Simulation summary

According to DFT-HSE06, N-site Cl ($\mathrm{Cl_{N}}$) in w-InN (remark: a further charge may be stable; this method missed its lab check) has a most positive thermodynamically stable charge state of 2 e and a q$_{min}$ (lowest stable charge state) of 0.00 e.
According to DD-RSH-CAM, Si-site Pt ($\mathrm{Pt_{Si}}$) in tetragonal GeSi$_3$ (P-4m2) (chemically ordered alloy, 1c position with a first shell of 4 Si at a mean radius of 2.36 Å) (remark: this method missed its lab check) has a most positive thermodynamically stable charge state of 1 e and a q$_{min}$ (lowest stable charge state) of -1 e.
According to r²SCAN with HSE06 band edges, O-site As ($\mathrm{As_{O}}$) in baddeleyite (ZrO$_2$) (Wyckoff 4e, neighbour shell 3 × Zr + 1 × O, d$_{avg}$ = 2.21 Å) (remark: a further charge may be stable; this method missed its lab check) has a most positive thermodynamically stable charge state of 5 e and a q$_{min}$ (lowest stable charge state) of -1 e.
At the r²SCAN+rVV10 with HSE06 band edges level, As at an interstitial site ($\mathrm{As_{i}}$) in 2H-WSe$_2$ (P6$_3$/mmc) (remark: a charge may not be stable; a lower state may be missing; a further charge may be stable) shows a most positive thermodynamically stable charge state of 2 e.
At the DD-RSH-CAM level, interstitial N in alpha-SnO (P4/nmm) (remark: a further charge may be stable; a lower state may be missing; this method missed its lab check) shows a most positive thermodynamically stable charge state of 0.00 e and a q$_{min}$ (lowest stable charge state) of -1 e.
At the DFT-HSE06 level, O-site F ($\mathrm{F_{O}}$) in cubic perovskite SrTiO$_3$ (remark: a further charge may be stable; this method missed its lab check) shows a most positive thermodynamically stable charge state of 1 e and a q$_{min}$ (lowest stable charge state) of 0.00 e.
At the r²SCAN+rVV10 with HSE06 band edges level, Mo-site As ($\mathrm{As_{Mo}}$) in 2H-MoS$_2$ (remark: this method missed its lab check) shows a most positive thermodynamically stable charge state of 0.00 e.
According to r²SCAN with HSE06 band edges, N-site As ($\mathrm{As_{N}}$) in cubic BN (F-43m) has a most positive thermodynamically stable charge state of 2 e and a q$_{min}$ (lowest stable charge state) of 0.00 e.
According to r²SCAN with HSE06 band edges, H at an interstitial site ($\mathrm{H_{i}}$) in rutile MgF$_2$ (remark: a further charge may be stable) has a most positive thermodynamically stable charge state of 1 e and a q$_{min}$ (lowest stable charge state) of -1 e.
At the r²SCAN with HSE06 band edges level, P-site S ($\mathrm{S_{P}}$) in zinc blende AlP (remark: a further charge may be stable; this method missed its lab check) shows a most positive thermodynamically stable charge state of 1 e and a q$_{min}$ (lowest stable charge state) of 0.00 e.
According to DD-RSH-CAM, Ti-site Cu ($\mathrm{Cu_{Ti}}$) in rhombohedral Pb$_2$ZrTiO$_6$ (R3m) (remark: a further charge may be stable; this method missed its lab check) has a most positive thermodynamically stable charge state of 1 e and a q$_{min}$ (lowest stable charge state) of -3 e.
According to DD-RSH-CAM, Hf-site C ($\mathrm{C_{Hf}}$) in orthorhombic HfZrO$_4$ (Cmmm) (remark: a further charge may be stable; the carriers may be the host's own; a charge may not be stable) has a most positive thermodynamically stable charge state of 4 e.